[PBEsol ΔSCF on r²SCAN+rVV10 geometries] bare Pt(111), surface Pt atom (bonded to H and 9 Pt; level with the adsorbate-free surface's top heavy atom; one of 2 alike) beside reacted SiH(NMe2)3 (split into C6H18N3Si (on Pt) and H (on Pt)), coverage 0.94 per nm² (remark: its lab check passed, but had no case like this; other products may be lower): core-level Pt 4f7/2 binding energy (from the Fermi level, calibrated to one measured line) = 70.87 eV, core-level Pt 4f7/2 binding-energy shift (relative to the substrate's own line) = -0.19 eV